Calculated properties

compound	space group	method	result
MgNiO₂	Pnnm	r2SCAN+U	theoretical bandgap energy 3.36 eV
Ta₃Mn₃C	Fd3̄m	GGA-PBEsol	largest atomic magnetic moment 1.08 μB; saturation magnetisation μ_0M_s 0.34 T; abs((N_↑ − N_↓)/(N_↑ + N_↓)) at EF 22 %; energy of the lowest non-ferromagnetic order relative to the ferromagnetic state 8 meV per magnetic atom
Sc₆Ga₂O	Fm3̄m	GGA-PBEsol	total magnetic moment per atom 0.00 μB per atom
LuScV₂Ge₂	I4mm	r2SCAN meta-GGA	largest atomic magnetic moment 1.91 μB; saturation magnetisation μ_0M_s 0.00 T; abs((N_↑ − N_↓)/(N_↑ + N_↓)) at EF 0.00 %; energy of the lowest non-ferromagnetic order relative to the ferromagnetic state -184 meV per magnetic atom
TcAl₂ (001) surface	I4/mmm	r2SCAN meta-GGA	surface energy σ 1.18 J/m2
BaHgGe₂O₆	P1	r2SCAN meta-GGA	E_f -1.85 eV atom⁻¹
CrPoI	P2₁/m	r2SCAN+rVV10	atomic volume 30.7 Å^3/atom
Mn₂CoPd	Fm3̄m	r2SCAN meta-GGA	E_f -0.24 eV atom⁻¹